First-principles data

## trigonal Ni₂Cu₅Sn₄Sb₄ (P-3m1), (0001) slab
r2SCAN meta-GGA results
E_ads(S) from r2SCAN: 0.39 eV

## trigonal Ag₃₇Bi₂ (P-3), (0001) slab, slab: large
r2SCAN meta-GGA results
E_ads(S) from r2SCAN: 0.46 eV

## trigonal Ni₂Cu₅Sn₆Bi₂ (P-3m1), (0001) slab, slab: large
r2SCAN meta-GGA results
E_ads(S) from r2SCAN: -0.22 eV

## AgHg (Pmma), (001) surface, slab: large
r2SCAN meta-GGA results
E_ads(S) from r2SCAN: -0.16 eV

## tetragonal Cu₈Sn (I4/mmm), slab: large
r2SCAN meta-GGA results
remark: −1.46 eV on another face
E_ads(S) from r2SCAN: -2.02 eV

## cubic YPt₆O₈ (Pm-3), slab: large
r2SCAN meta-GGA results
remark: −1.81 eV and −0.48 eV on other faces
E_ads(S) from r2SCAN: -2.25 eV

## monoclinic LaCu₁₁Ga (C2/m)
r2SCAN meta-GGA results
E_ads(S) from r2SCAN: -2.27 eV